Task: estimate the r2SCAN meta-GGA result for tetragonal SrSc4 in I4/mmm, No. 139.
Answer: minimum Sc–Sc interatomic distance 3.18 Å and minimum Sr–Sr interatomic distance 3.53 Å

Q: What does r²SCAN+rVV10 give for triclinic C18H14BrN3O2S in P-1, No. 2?
A: The nearest-neighbour C–Br distance is 1.91 Å.

Q: What does r2SCAN meta-GGA give for monoclinic Ca5MgNi4 in C2/m, No. 12?
A: The minimum Ni–Ni interatomic distance is 2.30 Å, the nearest-neighbour Mg–Ni distance is 2.52 Å and the nearest-neighbour Ca–Ni distance is 2.80 Å.

Task: estimate the r²SCAN+rVV10 result for triclinic C20H11Br2NO2 in P-1, No. 2.
Answer: nearest-neighbour C–H distance 1.08 Å, nearest-neighbour C–O distance 1.20 Å, nearest-neighbour C–N distance 1.34 Å, minimum C–C interatomic distance 1.36 Å and nearest-neighbour C–Br distance 1.89 Å

Task: estimate the r²SCAN+rVV10 result for CsAg2PS4 in I222.
Answer: nearest-neighbour P–S distance 2.06 Å, nearest-neighbour Ag–S distance 2.44 Å and nearest-neighbour Cs–S distance 3.41 Å

Task: estimate the r2SCAN meta-GGA result for monoclinic Sr3CaNi in P21/m, No. 11.
Answer: minimum Ni–Ni interatomic distance 2.27 Å, nearest-neighbour Sr–Ni distance 2.89 Å and nearest-neighbour Sr–Ca distance 3.86 Å

Task: estimate the r2SCAN meta-GGA result for FeCuAl in P4/nmm.
Answer: minimum Fe–Fe interatomic distance 2.43 Å, minimum Cu–Cu interatomic distance 2.52 Å and nearest-neighbour Cu–Al distance 2.53 Å

Task: estimate the r2SCAN meta-GGA result for cubic BaTaS3 in Pm-3m, No. 221.
Answer: nearest-neighbour Ta–S distance 2.43 Å and nearest-neighbour Ba–S distance 3.44 Å

Task: estimate the r²SCAN+U result for triclinic SrFe2IrO6(O2) in P-1, No. 2.
Answer: minimum O–O interatomic distance 1.47 Å, nearest-neighbour Fe–O distance 1.91 Å, nearest-neighbour Ir–O distance 1.91 Å and nearest-neighbour Sr–O distance 2.47 Å

Task: estimate the r2SCAN meta-GGA result for trigonal KAgSO4 in P31c, No. 159.
Answer: nearest-neighbour S–O distance 1.47 Å, nearest-neighbour Ag–O distance 2.32 Å and nearest-neighbour K–O distance 2.82 Å

Task: estimate the r²SCAN+U+rVV10 result for monoclinic Ca3MnBr2Cl6 in C2/m, No. 12.
Answer: nearest-neighbour Mn–Cl distance 2.52 Å, nearest-neighbour Ca–Cl distance 2.72 Å and nearest-neighbour Ca–Br distance 2.84 Å

Task: estimate the r²SCAN+rVV10 result for triclinic C8H18Cl3O5Pr in P-1, No. 2.
Answer: nearest-neighbour H–O distance 0.98 Å, nearest-neighbour H–C distance 1.09 Å, nearest-neighbour C–O distance 1.42 Å, nearest-neighbour H–Cl distance 2.08 Å and nearest-neighbour Pr–O distance 2.53 Å

Task: estimate the r2SCAN meta-GGA result for monoclinic Zr2Se2S in C2/c, No. 15.
Answer: nearest-neighbour Zr–S distance 2.51 Å and nearest-neighbour Zr–Se distance 2.69 Å

Q: What does r²SCAN+rVV10 give for tetragonal Rb3Pd2Br7 in I4/mmm, No. 139?
A: The nearest-neighbour Pd–Br distance is 2.60 Å and the nearest-neighbour Rb–Br distance is 3.39 Å.

Q: What does r²SCAN+rVV10 give for BaMnSe3 in P21/m?
A: The nearest-neighbour Mn–Se distance is 2.39 Å and the nearest-neighbour Ba–Se distance is 3.30 Å.

Q: What does r2SCAN meta-GGA give for rhombohedral ScTi2Mn9 in R-3m, No. 166?
A: The minimum Mn–Mn interatomic distance is 2.39 Å, the nearest-neighbour Ti–Mn distance is 2.80 Å and the nearest-neighbour Sc–Mn distance is 2.97 Å.